Calculated properties

At the hybrid DFT (HSE06) level, a neutral B vacancy in Ti3Co5B2 (P4/mbm) (40-atom cell, from the pure elements) (remark: doubtful: it includes the strain energy of another functional's geometry) shows a formation energy of 1.76 eV.

At the r²SCAN+rVV10 level, neutral Va_Mo (next to 6 S) in Mo2V2S5Te3 (#156) (36-atom supercell, referenced to the pure elements) shows a formation energy of 5.64 eV.

At the hybrid DFT (HSE06) level, a (100)-oriented BaY2NiO5 surface (#71) (3.7 Å thick) (remark: not the ground state) shows a net magnetic moment of 0.22 μB per atom.

According to DFT (PBEsol), a (100) film of SrMgPd (about 8 Å thick, with Ni for the outermost Pd) has a work function of 3.52 eV.

According to r²SCAN+SOC, a (101)-oriented V8Ru surface (#139) (8.4 Å thick) has a theoretical band gap of 0.00 eV.

According to DFT-LDA, a (10-10)-oriented BaMg2FeH8 surface (#164) (3.9 Å thick) has an ionization potential of 3.89 eV.

At the hybrid DFT (HSE06) level, IrRh2Al4 (#65) shows a bulk modulus of 186 GPa.

At the DFT (PBEsol) level, Sr4Ti4O11 (#25) shows a volume of 12.4 Å³ per atom.

According to DFT (r2SCAN), Ba2TiSnO6 (#225) has a shear modulus (Hill average) of 108.0 GPa, a Young's modulus (Hill average) of 267.1 GPa, an energy of mixing from BaTiO3 and BaSnO3 in the P4mm structure of -3.823 meV/atom, a Poisson's ratio (Hill average) of 0.237, a longitudinal speed of sound in a polycrystal of 6.860 km/s and a transverse speed of sound in a polycrystal of 4.027 km/s.

According to DFT (PBEsol), Ge_As (site 1 of 2) in In8N3As5 (#119) (1 out of 10) has a density of states within about 0.4 eV of the Fermi level of 0.236 states/eV per atom.

According to PBEsol+DMFT, a nanosheet of PbMn2Br6 (#12) (number of layers: 1) has a largest lasting moment of a d shell in the paramagnet of 4.876 μB and a largest instantaneous moment of a d shell of 4.888 μB.

At the optB88-vdW level, a (010)-oriented Ag2In5Sn surface (#8) (4.8 Å thick) (remark: doubtful) shows a density of states within about 0.2 eV of the Fermi level of 0.407 states/eV per atom.

At the vdW-DF3-opt2 level, BaSbAs2 (#12) shows a formation energy of -0.65 eV per atom.

At the HSE03 level, TaCo3 (#194) shows a theoretical band gap of 0.00 eV.

At the DFT (r2SCAN) level, Pb substituting for Ta in TaNbW4 (P-3m1) (1 in 6) shows a lattice constant a of 4.541 Å, a lattice constant c of 5.581 Å, a mean distance from the doped site to its 8 nearest neighbours of 2.844 Å and a change in volume per atom of 0.967 %.

According to DFT (r2SCAN), Zr substituting for Mo in TaMoN (P4/nmm) (1 in 8) has a lattice constant a of 3.093 Å, a lattice constant c of 7.859 Å, a mean distance from the doped site to its nearest neighbour of 2.317 Å and a change in volume per atom of 1.624 %.